Calculated properties

crystal, system, method, remark, result
antipolar Pbca Hf₀.₅Zr₀.₅O₂ (211) slab in vacuum (2 cation layers), "indices in the a, b, c = 10.0, 5.2, 5.1 Å setting, Hf/Zr alternating plane by plane, adsorbate-free", one-shot HSE06 on r2SCAN+rVV10 orbitals and geometries, not checked against measurements; it may have no barrier to the lower form; only metastable; the k-mesh can miss a band edge, ionisation energy (face with the higher vacuum level) 7.70 eV; ionisation energy (face with the lower vacuum level) 7.67 eV; electron affinity (face with the higher vacuum level) 2.41 eV; electron affinity (face with the lower vacuum level) 2.38 eV; calculated band gap (counting any surface states) 5.29 eV
"substrate-free HfO₂ film 8 cation layers thick, cut parallel to the (110) plane of the monoclinic P21/c crystal", with 1 × (3 O → 2 N) substitution on each surface per 38 Å² cell, HSE06 on r2SCAN+rVV10 geometries, not checked against measurements; the k-mesh can miss a band edge, ionisation energy (mean of both faces) 6.03 eV; electron affinity (mean of both faces) 1.56 eV; calculated band gap (counting any surface states) 4.46 eV
a free-standing (101) film of 2 cation layers cut from tetragonal (P42/nmc) ZrO2, "indexed on a 3.6 × 3.6 × 5.2 Å cell, with 4 H2O taken up on each face per 45 Å² cell", HSE06 on r2SCAN+rVV10 geometries, not checked against measurements; sensitive to the arrangement of H; the k-mesh can miss a band edge, ionisation energy (mean of both faces) 6.79 eV; electron affinity (mean of both faces) 1.01 eV; calculated band gap (counting any surface states) 5.78 eV